o-Hf0.5Zr0.5O2(100)/a-SiO2 heterostructure, O atom (bonded to 2 Hf at 2.07 to 2.32 Å and 2 Zr at 2.10 to 2.28 Å; 2.5 Å from the defect's centre; 5.4 Å into the orthorhombic Hf0.5Zr0.5O2 from the interface) at an O vacancy (charge 0; 4.5 Å into the orthorhombic Hf0.5Zr0.5O2 from the interface) in a stack / PBEsol ΔSCF on HSE06 geometries (remark: atoms' shifts narrowly missed their lab check; one small model of the interface; the alloy is an ordered stand-in) / core-level O 1s binding-energy shift (relative to the mean line inside the orthorhombic Hf0.5Zr0.5O2 without the defect): 0.20 eV / initial-state part of the O 1s shift (relative to the mean line inside the orthorhombic Hf0.5Zr0.5O2 without the defect): 0.27 eV / final-state (screening) part of the O 1s shift (relative to the mean line inside the orthorhombic Hf0.5Zr0.5O2 without the defect): -0.07 eV
OH-covered monoclinic HfO2(-111) (2.3 terminal OH nm⁻², 2.3 bridging OH nm⁻²), band of the bend of OH bonded to two Hf (the higher in wavenumber of 2 such; one mode per cell) at the reacting site before the step O-H* + InMe3 → O-InMe2* + CH4, cell area 1.3 nm² / r²SCAN+rVV10 (remark: such values missed their lab check in r2SCAN+rVV10) / harmonic wavenumber: 1088 cm-1 / harmonic wavenumber with D in place of H: 789 cm-1
(111) face of bare platinum, ordered monolayer of the phosphonic acid C12H24F3O3P (R-PO(OH)2 → RPO3H* + ½ H2, R = 12,12,12-trifluorododecyl) / BEEF-vdW on rev-vdW-DF2 geometries (remark: this kind of calculation missed its lab check; at one density or more, includes a rearrangement of the surface) / packing density with the lowest energy per molecule (out of 3.75, 4.28 and 5): 3.75 molecules/nm²
TiSi2 in Cmcm, Si migration by the vacancy mechanism, self-diffusion, axes a < c < b, rich limits set by the pure elements or spontaneous vacancies, ignoring other compounds / PBEsol on r²SCAN geometries (remark: the same calculation in r2SCAN missed its lab check; diffusion in real samples may be far faster) / activation energy of diffusion with equilibrium vacancies (Ti-rich): 0.85 eV / activation energy of diffusion with equilibrium vacancies (Si-rich): 1.85 eV
bare Si0.5Ge0.5(100), with buckled dimers (p(2×2)), surface Si atom (bonded to Si and 2 Ge, and to N of the adsorbate; 0.6 Å below the adsorbate-free surface's top heavy atom) beside intact adsorbed aniline, coverage 0.82 per nm² / r²SCAN+rVV10 (remark: one random arrangement of the alloy) / bond length Si-Si: 2.34 Å / shortest bond length Si-Ge: 2.40 Å / longest bond length Si-Ge: 2.51 Å / bond length Si-N (to the adsorbate): 1.98 Å
alpha-quartz silicon dioxide, Bi_Si, charge 0, spin 1/2, about C1 symmetry, nucleus: Si with 4 O at 1.60 to 1.62 Å, 4.27 Å from the atom with the most spin / DFT-HSE06 / net spin on the atom (in its Voronoi cell): 0.004 electrons / net s spin on the atom (in its PAW sphere): 0.001 electrons / net p spin on the atom (in its PAW sphere): 0.003 electrons / net d spin on the atom (in its PAW sphere): 0.002 electrons
Cp adsorbed on Al-terminated NiAl(100) / rev-vdW-DF2 / net Bader charge on the adsorbate: -2.03 e / work function change on adsorption (one adsorbate per 1.0 nm²): -0.26 eV / highest harmonic wavenumber of the adsorbate: 3078 cm-1
reaction Ti(N(CH3)2)2Cl2* → Ti(CH3NCH2)(N(CH3)2)Cl2* + H* on Al-terminated γ-TiAl(110) precovered with 6.6 H per nm², surface cell area 1.37 nm² / harmonic transition-state theory on RPBE//rev-vdW-DF2 (remark: the layer has a lower arrangement that the search missed; counts from the reactant's rearranged layer; the top may be too high, as its layer is in a higher form than the reactant's; may be too fast, as any rise to the separated fragments isn't counted) / log10 of the reaction probability per collision from the gas (300 °C, if the layer doesn't block it): -17.3
bixbyite scandia, V_Sc, on Sc bonded to 6 O at 2.12 Å on average, magnetization 0 μB per cell at charge -1 and 1 μB per cell at charge -2, not the lowest-energy form at charge -2 / HISS (remark: one charge is never the lowest (negative U); a lower electronic state was found; the carrier changes its orbital on the way; one vibration describes it poorly; from an extrapolated curve; such barriers missed their lab check, and real ones can be far lower) / classical capture barrier from the configuration-coordinate curves (electron capture at charge -1): 0.05 eV
an O vacancy near the interface of amorphous ZrO2 on amorphous Al2O3, 0.6 Å into the amorphous ZrO2 from interface 1, total charge +2, reaction: H in the O vacancy + H on a nearby anion → the vacancy + H2 / DFT-r2SCAN (remark: one path at one site in one model; the products have a lower arrangement; not checked against measurements) / reverse barrier: 1.19 eV
indium zinc oxide (amorphous, 1 In per 3 Zn), O atom (bonded to 3 In and 1 Zn; 3.01 Å from the defect) at an O vacancy (charge +2; the missing O was bonded to 2 In and 2 Zn; nearest metals Zn at 2.3 Å, Zn at 2.4 Å, In at 2.5 Å, In at 2.6 Å and Zn at 2.9 Å) / DFT-r2SCAN (remark: such values missed their lab check; a learned potential made the glass) / quadrupole coupling C_Q of ¹⁷O: 2.46 MHz / field-gradient asymmetry η: 0.30
P diffusion within the Σ5 symmetric tilt grain boundary with (210) boundary plane and [001] tilt axis in fcc Rh / DFT-r2SCAN (remark: this method missed its lab check) / activation energy including any defect formation (along [001]): 1.35 eV / activation energy including any defect formation (along [1-20]): 1.65 eV / activation energy in the easiest direction minus the bulk's: -0.72 eV / activation energy in the easiest direction minus the bulk's, plus the segregation energy: -2.61 eV
NH3-facilitated splitting of the Si–N linkage of Si(NHSiH3)F2-NHSiH3 (a molecular model of silicon nitride) by water in aqueous media, associative pathway, 3 additional explicit waters, etchant concentration 1 mol/L / ωB97M-V/SMD//B3LYP-D4 (remark: this method missed its lab check; in ωB97M-V/SMD it lies below a neighboring minimum, so is no barrier from that side) / Gibbs energy of the third transition state relative to the separated reactants (H transfer, 25 °C): 9.5 kJ/mol / Gibbs energy of the fourth transition state relative to the separated reactants (Si-N breaks, 25 °C): 14.1 kJ/mol
hexagonal vanadium mononitride (VN) in P-6m2, hexagonal, Si_V / PBEsol on r²SCAN geometries (remark: not checked against measurements) / solution energy (against bulk Si and bulk V): 3.55 eV
wurtzite AlN in P63mc, Mg on Al's site next to Sc on Al's site, charge 0, spin 1/2, about Cs symmetry, nucleus: Al with 4 N at 1.89 to 1.90 Å, 2.86 Å from the atom with the most spin / DFT-HSE06 / quadrupole coupling eQVzz/h of ²⁷Al: 1.51 MHz / field-gradient asymmetry η: 0.29 / net spin on the atom (in its Voronoi cell): -0.004 electrons / net s spin on the atom (in its PAW sphere): 0.001 electrons / net p spin on the atom (in its PAW sphere): -0.002 electrons / net d spin on the atom (in its PAW sphere): -0.001 electrons
two-step ruthenium thermal ALD on a Ru(0001) substrate with a Ru(CH2CHCH2)2(COD)–N2O pulse sequence, doses: 10 Pa for 2 s then 100 Pa for 10 s, with 5 s purges, cod: 1,5-cyclooctadiene / a mean-field microkinetic model on rev-vdW-DF2 (worse than guessing on published processes) (remark: this model missed its lab check; the model has no sink for the precursor's carbon, so any that stays limits growth; self-limited growth, with solid C favoured) / net Ru growth per cycle (300 °C): 0.60 atoms/nm²
hydroxylated α-Al2O3(0001) (15.3 bridging OH/nm²), B atom (in BCl; bonded to Cl, and to 3 O of the surface) of the adsorbed product of the step O-H* + O-BCl2* → (O)2BCl* + HCl (earlier: BCl3 binds at O-H and loses Cl as HCl), 0.73 nm⁻² coverage / r²SCAN ΔSCF on r²SCAN+rVV10 geometries (remark: its lab check passed, but had no case like this; the product may have lower forms) / core-level B 1s binding energy (from the vacuum level of the adsorbate-free surface, calibrated to one measured line): 196.65 eV
tetragonal hafnium orthosilicate (HfSiO4) in I4_1/amd, tetragonal, La_Hf-H_i, most stable configuration of each charge state / HSEsol (remark: not checked against measurements) / relaxation volume (charge +2, Fermi level at the valence band top): 19.1 Å³ / relaxation volume (charge +2, Fermi level at the conduction band bottom): 26.3 Å³
hydroxylated anatase TiO2(001) with 4.7×10¹⁴ cm⁻² terminal OH groups, reaction O-H* + TiCl4 → O-TiCl3* + HCl (first ligand exchange), 1.28 nm² surface cell / HSE06-D3(BJ)//r²SCAN+rVV10 (remark: not checked against measurements) / reaction energy (from the separated reactants to the separated products, at the best site found): -0.73 eV
first intermediate in the aqueous cleavage of the Si-Si bond of Si(OH)3-Si(OH)3 (a cluster model of silicon) by F⁻, 3 further explicit waters, etchant at 1 mol/L, associative path; at this point: adduct / ωB97M-V/SMD//B3LYP-D4 / Si-Si Wiberg bond order (bond to the leaving group): 0.79 / intrinsic atomic orbital charge on the central Si: 1.44 e / intrinsic atomic orbital charge on the leaving Si: 1.43 e / Si-F Wiberg bond order (new bond): 0.39
polar o-phase HfO2 (Pca2_1) doped with Ca on 3.12% of cation sites, with 1.56% of the O sites vacant for charge compensation and a further 3.12% vacant uncompensated, stress-free, one Hf31CaO61 SQS, monodomain, 1 = long axis, 3 = polarization direction with fluorite as the nonpolar reference / DFT-PBEsol (remark: not checked against measurements) / elastic constant C44: 84 GPa / elastic constant C55: 82 GPa / elastic constant C66: 117 GPa
gas-phase dissociative ionization e⁻ + ScCl2(NHtBu) → ScCl2 + NHtBu⁺ (rearranged) + 2 e⁻ / PBE0-D3(BJ)//ωB97X-D3(BJ) (remark: not checked against measurements) / thermochemical threshold energy at 0 K: 9.12 eV
cubic cobalt aluminide (CoAl) in Pm-3m, cubic, under [110] uniaxial tensile stress / RPBE (remark: past the first instability in r2SCAN) / true tensile stress (at 12.5% tensile strain): 25.7 GPa / true tensile stress (at 15% tensile strain): 28.3 GPa / true tensile stress (at 17.5% tensile strain): 30.2 GPa / true tensile stress (at 20% tensile strain): 31.5 GPa / true tensile stress (at 22.5% tensile strain): 32.3 GPa / true tensile stress (at 25% tensile strain): 32.6 GPa
aqueous-phase scission of the silicon–oxygen bond in Si(OSiH3)(OH)2-OSiH3 (a molecular model for SiO2) by the F⁻ ion, associative pathway, 4 additional explicit waters, etchant concentration 1 mol/L / ωB97M-V/SMD//B3LYP-D4 (remark: this method missed its lab check) / electronic energy of the reactant complex relative to the separated reactants: -61.2 kJ/mol / electronic energy of the first transition state relative to the separated reactants (Si-F forms): -46.4 kJ/mol / electronic energy of the intermediate relative to the separated reactants (adduct): -62.9 kJ/mol / electronic energy of the second transition state relative to the separated reactants (Si-O breaks): -18.2 kJ/mol / electronic energy of the product complex relative to the separated reactants: -49.0 kJ/mol